Simulation summary

a-Nb2O5, one triplet O2 molecule by transition-state theory on r2SCAN+rVV10 (remark: not checked against measurements; a learned potential made the glass; the search can miss sites where the gas takes an electron or reacts; uncertain by an order of magnitude or more; a real film may be far more permeable; in some cells what the saddle joins is unconfirmed, or the top is approximate, as no saddle converged, or a lower path may be missing) → common logarithm of the infinite-dilution permeability in mol m⁻¹ s⁻¹ Pa⁻¹ at T = 25 °C (median of 5 supercells) -41.0, common logarithm of the infinite-dilution permeability in mol m⁻¹ s⁻¹ Pa⁻¹ at T = 200 °C (median of 5 supercells) -31.7, common logarithm of the infinite-dilution permeability in mol m⁻¹ s⁻¹ Pa⁻¹ at T = 400 °C (median of 5 supercells) -26.9